Computed values

Co(0001)/Pb-terminated PbTiO3(100) by r²SCAN+rVV10 (remark: this method failed a lab check: a work of adhesion's change between two substrates) → interfacial work of separation 1.04 J/m2, work of adhesion (lesser of the work of separation and twice the metal surface energy) 1.04 J/m2, wetting angle θ 126 °
tetragonal SnO2(100) covered by rhombohedral KErS2(10-11) by r²SCAN+rVV10 → interfacial work of separation 0.772 J/m2, shortest interatomic distance across the interface 2.27 Å, interfacial dipole shift -2.00 eV
orthorhombic LaYO3(100) covered by anti-bixbyite Mg3P2(110) by r²SCAN+rVV10 → interfacial work of separation 1.70 J/m2, shortest interatomic distance across the interface 1.92 Å, interfacial dipole shift 0.934 eV
tetragonal Zr3GeO8(103) covered by monoclinic Al2Ge2O7(11-1) by r²SCAN+rVV10 → interfacial work of separation 1.77 J/m2, shortest interatomic distance across the interface 1.78 Å, interfacial dipole shift 0.288 eV
Fm-3m LiF(100) on Fm-3m MnSe(100) by r²SCAN+rVV10 → interfacial work of separation 0.338 J/m2, shortest interatomic distance across the interface 2.63 Å, interfacial dipole shift -1.54 eV
cubic CaO(100) covered by face-centered cubic Ag(111) by r²SCAN+rVV10 (remark: this method failed a lab check: work of separation) → interfacial work of separation 0.737 J/m2
tetragonal CuInSe2(101) covered by rhombohedral MgPSe3(0001) by r²SCAN+rVV10 → interfacial work of separation 0.179 J/m2, shortest interatomic distance across the interface 3.39 Å, interfacial dipole shift -0.0381 eV
Pnma BiF3(100) on F-43m InP(111)B by r²SCAN+rVV10 → interfacial work of separation 1.02 J/m2, shortest interatomic distance across the interface 2.12 Å, interfacial dipole shift -0.627 eV
orthorhombic InVO4(011) covered by monoclinic Al2O3(100) by r²SCAN+rVV10 → interfacial work of separation 0.478 J/m2, shortest interatomic distance across the interface 2.04 Å, interfacial dipole shift 0.922 eV
cubic SiGe(110) covered by cubic CaS(100), fit 2 by r²SCAN+rVV10 → interfacial work of separation 0.548 J/m2, shortest interatomic distance across the interface 2.37 Å, interfacial dipole shift -2.13 eV
rhombohedral CdCN2(01-12) covered by cubic ZnS(100) by r²SCAN+rVV10 → interfacial work of separation 0.702 J/m2, shortest interatomic distance across the interface 2.08 Å, interfacial dipole shift 0.819 eV
Fm-3m K2O(110) on F-43m CdTe(110) by r²SCAN+rVV10 → interfacial work of separation 0.968 J/m2, shortest interatomic distance across the interface 2.16 Å, interfacial dipole shift -3.18 eV
I-42d AgInS2(110) on Pnma Bi2S3(100) by r²SCAN+rVV10 → interfacial work of separation 0.452 J/m2, shortest interatomic distance across the interface 2.59 Å, interfacial dipole shift 0.761 eV
cubic KCl(100) covered by tetragonal Ti5Te4(110) by r²SCAN+rVV10 (remark: this method failed a lab check: work of separation) → interfacial work of separation 0.262 J/m2
Rh(111)/ZnO(11−20) by r²SCAN+rVV10 (remark: this method failed a lab check: a work of adhesion's change between two substrates) → interfacial work of separation 1.73 J/m2, work of adhesion (lesser of the work of separation and twice the metal surface energy) 1.73 J/m2, wetting angle θ 111 °
pyroxene-type BiGaO3(100) covered by cubic RbCl(100) by r²SCAN+rVV10 → interfacial work of separation 0.372 J/m2, shortest interatomic distance across the interface 2.74 Å, interfacial dipole shift 0.00643 eV
tetragonal BiOF(001) covered by cubic InP(100) by r²SCAN+rVV10 → interfacial work of separation 0.477 J/m2, shortest interatomic distance across the interface 2.35 Å, interfacial dipole shift 0.788 eV
Fm-3m NaI(100) on Fm-3m CaTe(100), fit 2 by r²SCAN+rVV10 → interfacial work of separation 0.214 J/m2, shortest interatomic distance across the interface 3.57 Å, interfacial dipole shift -0.175 eV
cubic GaAs(110) covered by tetragonal InGaAs2(100) [zincblende (110)] by r²SCAN+rVV10 → interfacial work of separation 1.63 J/m2, shortest interatomic distance across the interface 2.43 Å, interfacial dipole shift 0.0687 eV
hexagonal PbI2(0001) [4H polytype] covered by hexagonal Co(0001) by r²SCAN+rVV10 (remark: this method failed a lab check: work of separation) → interfacial work of separation 0.486 J/m2
tetragonal CuAl2(101) covered by cubic NbN(100), fit 2 by r²SCAN+rVV10 → interfacial work of separation 1.74 J/m2, shortest interatomic distance across the interface 1.94 Å, contact potential difference (CPD) -1.59 eV
trigonal Ge2Sb2Te5(0001) covered by hexagonal CdSe(10-10) by r²SCAN+rVV10 → interfacial work of separation 0.316 J/m2, shortest interatomic distance across the interface 3.20 Å, interfacial dipole shift 0.628 eV
trigonal Sc2C(0001) covered by hexagonal Ti(0001) by r²SCAN+rVV10 → interfacial work of separation 3.26 J/m2, shortest interatomic distance across the interface 2.93 Å, contact potential difference (CPD) 0.464 eV
wurtzite-derived Zn2PN3(100) covered by hexagonal Na3Sb(10-10) by r²SCAN+rVV10 → interfacial work of separation 0.712 J/m2, shortest interatomic distance across the interface 2.23 Å, interfacial dipole shift -1.00 eV
hexagonal Tb(0001) covered by rutile IrO2(110) by r²SCAN+rVV10 → interfacial work of separation 5.90 J/m2, shortest interatomic distance across the interface 2.17 Å, contact potential difference (CPD) 2.68 eV
tetragonal MnAl(101) covered by face-centered cubic Ag(100) by r²SCAN+rVV10 → interfacial work of separation 2.33 J/m2, shortest interatomic distance across the interface 2.56 Å, contact potential difference (CPD) -0.441 eV
rhombohedral RbLaO2(0001) covered by cubic Si(100), fit 3 by r²SCAN+rVV10 → interfacial work of separation 0.452 J/m2, shortest interatomic distance across the interface 3.66 Å, interfacial dipole shift 3.61 eV
P-3m1 Sc2C(0001) on Cmcm CrB(010) by r²SCAN+rVV10 → interfacial work of separation 3.81 J/m2, shortest interatomic distance across the interface 2.41 Å
cubic CaS(100) covered by orthorhombic YGe(111) by r²SCAN+rVV10 (remark: this method failed a lab check: work of separation) → interfacial work of separation 0.670 J/m2
tetragonal SnO2(100) covered by hexagonal Ni3N(0001), fit 2 by r²SCAN+rVV10 (remark: this method failed a lab check: work of separation) → interfacial work of separation 2.07 J/m2
antiperovskite Ti3InN(100) covered by hexagonal MoN(10-10) by r²SCAN+rVV10 → interfacial work of separation 4.20 J/m2, shortest interatomic distance across the interface 1.87 Å, contact potential difference (CPD) 0.553 eV
P4/nmm LaOCl(001) on Fd-3m Si(110), fit 2 by r²SCAN+rVV10 → interfacial work of separation 0.359 J/m2, shortest interatomic distance across the interface 2.27 Å, interfacial dipole shift -1.14 eV